schafarzikite-type MgSb2O4, Te substituting for Sb, at the chemical potential limit most favorable to the defect
functional: r2SCAN with HSE06 band edges
formation energy in the +1 charge state with the Fermi level at the valence band maximum: -0.60 eV
formation energy in the 0 charge state with the Fermi level at the valence band maximum: 1.94 eV
formation energy in the -1 charge state with the Fermi level at the valence band maximum: 4.67 eV
formation energy in the -2 charge state with the Fermi level at the valence band maximum: 8.10 eV
formation energy in the -3 charge state with the Fermi level at the valence band maximum: 11.22 eV

PdSeO4 in C2/c, N substituting for O, Wyckoff position 8f (0.02, 0.23, 0.08), chemical potentials set by the host's decomposition products
functional: r2SCAN with HSE06 band edges
formation energy in the +1 charge state with the Fermi level at the valence band maximum: 2.67 eV
formation energy in the 0 charge state with the Fermi level at the valence band maximum: 3.64 eV
formation energy in the -1 charge state with the Fermi level at the valence band maximum: 6.01 eV